DFT results

Calculations on MgTaCo2 in P4/mmm with HSE06 hybrid DFT yield a calculated E_g of 0.00 eV.

Calculations on Sn2AuAg in P4/mmm with DFT-LDA yield a calculated E_g of 0.00 eV.

Calculations on ordered Mg0.25Zn0.25Hg0.5Se0.25Te0.75 in Pmm2 with M05-2X yield a calculated E_g of 3.37 eV.

Calculations on orthorhombic SnAg3 (uniaxially strained by -1.5% along [010]) with TM yield a calculated E_g of 0.00 eV. When unstrained SnAg3 (Pmmn) is measured, the band gap is 0 eV (a metal, no gap).

Calculations on ScInS2 in R3m with HSE06 hybrid DFT yield a calculated E_g of 0.65 eV.

With r²SCAN+SOC, we obtain for Co3Ge in I4/mmm a calculated E_g of 0.00 eV.

With TASK, we obtain for RhNaRb2I4Br2 in C2/m a calculated E_g of 1.81 eV.

With r²SCAN+SOC, we obtain for AgRbTe in P-6m2 a calculated E_g of 0.59 eV.